compound	case	theory	remark	result
amorphous GeSe2 network	reaction Ge-Se + HBr → Ge-Br + H-Se of one molecule with one Ge-Se bond, at one 2.5 Å bond picked for a low transition state, with the attacked Ge bonded to 3 Se, and the leaving Se to 2 Ge at an angle of 93° to the bond, in the product	r²SCAN+rVV10	a learned potential made the glass	QTAIM charge of the attacked Ge center 0.75 e; partial charge (Bader) on the leaving Se -0.20 e; Bader charge q of the Br from the incoming molecule -0.51 e; Bader charge of the transferred hydrogen 0.02 e
amorphous GeO2	reaction Ge-O + NH3 → Ge-NH2 + H-O of one molecule with one Ge-O bond, at one 1.75 Å bond picked for a low transition state, with the attacked Ge bonded to 4 O, and the leaving O to 2 Ge at an angle of 160° to the bond, in the product	r²SCAN+rVV10	a learned potential made the glass; the product is barely a minimum	QTAIM charge of the attacked Ge center 2.42 e; partial charge (Bader) on the leaving O -1.31 e; Bader charge q of the N from the incoming molecule -1.35 e; Bader charge of the transferred hydrogen 0.63 e
amorphous GeS2 network	reaction Ge-S + HBr → Ge-Br + H-S of one molecule with one Ge-S bond, at one 2.35 Å bond picked for a low transition state, with the attacked Ge bonded to 2 S, and the leaving S to 2 Ge at an angle of 83° to the bond, before the molecule comes	r²SCAN+rVV10	a learned potential made the glass	QTAIM charge of the attacked Ge center 0.88 e; partial charge (Bader) on the leaving S -0.76 e